Computed values

| Formula | Symmetry | Method | Result |
|---|---|---|---|
| Hf4Fe2Ga5 | P2/m, monoclinic | DFT (r2SCAN) | μ_Fe 1.41 μ_B |
| VNi14Ga | P4/mmm, tetragonal | DFT (r2SCAN) | μ_V -0.67 μ_B |
| usovite-type Ba2CaCuV2F14 | - | r²SCAN+U | μ_Cu -0.74 μ_B; μ_V 1.50 μ_B |
| C14H12CuN2O10 | P-1, triclinic | r²SCAN+rVV10 | μ_Cu 0.68 μ_B |
| Sc4CoPt3 | I4/mmm, tetragonal | DFT (r2SCAN) | μ_Sc -0.06 μ_B; μ_Co 1.66 μ_B |
| Sc6RuIn2 | P-62m, hexagonal | DFT (r2SCAN) | μ_In -0.06 μ_B |
| CuZnNiF6 | P42nm, tetragonal | r²SCAN+U | μ_Cu -0.82 μ_B; μ_Ni 1.74 μ_B |
| KVHBP2O9 | P-1 | r²SCAN+U | μ_V 1.55 μ_B |